Computed values

Within DFT-r2SCAN, near-interface oxygen vacancy in a-HfO2/a-SiO2 (d_int = 0.3 Å (in a-HfO2, from interface #1)) (remark: one site in one model; the glass itself may hold the carrier; the same calculation in HSE06 missed its lab check) is found to have a Fermi level above the amorphous HfO2 VBM at which charge states 0 and -1 have equal formation energy of 4.07 eV and a Fermi level above the amorphous HfO2 VBM at which charge states -1 and -2 have equal formation energy of 4.19 eV.
Within DFT-HSE06, an O vacancy with added 2 H near the interface of amorphous HfO2 on amorphous Al2O3 (0.1 Å into the amorphous Al2O3 from interface 1) (remark: one site in one model; a metastable level; a nearby site is lower; a lower state of another sort isn't counted; this method missed its lab check) is found to have a Fermi level above the amorphous HfO2 VBM at which charge states +2 and +1 have equal formation energy of 4.77 eV.
a Ga-site vacancy close to the HfO2/GaN(0001) interface (0.9 Å into GaN from interface 1, Ga-polarity (0001) face of GaN touching HfO2, 3 bonds to N and 1 to O) was studied in DFT-HSE06 (remark: one site in one model; the defect moves or rebonds away from this site; includes a wider rearrangement of the stack; not converged with the cell's size; this method missed its lab check), where its Fermi level above the amorphous HfO2 VBM at which charge states +3 and +2 have equal formation energy equals 2.92 eV, its trap level (+3/+2) below EC of a-HfO2 equals 2.64 eV, its Et − Ev (+2/+1), GaN equals 1.88 eV, its energy from the +2/+1 defect transition level up to the GaN CBM equals 1.33 eV, its Fermi level above the amorphous HfO2 VBM at which charge states +2 and +1 have equal formation energy equals 2.94 eV and its trap level (+2/+1) below EC of a-HfO2 equals 2.62 eV.
Within DFT-HSE06, an As vacancy near the HfO2/In-terminated InAs(001) interface (1.9 Å into the InAs from interface 1, the upper cation-terminated (001) face of InAs against HfO2, site bonded to 4 In) (remark: one site in one model; one charge is only metastable; includes a wider rearrangement of the stack; not converged with the cell's size; this method missed its lab check) is found to have a Fermi level above the amorphous HfO2 VBM at which charge states -2 and -3 have equal formation energy of 3.41 eV, a trap level (-2/-3) below EC of a-HfO2 of 2.14 eV, an Et − Ev (-3/-4), InAs of 1.88 eV, an energy from the -3/-4 defect transition level up to the InAs CBM of -1.64 eV, a Fermi level above the amorphous HfO2 VBM at which charge states -3 and -4 have equal formation energy of 4.36 eV and a trap level (-3/-4) below EC of a-HfO2 of 1.19 eV.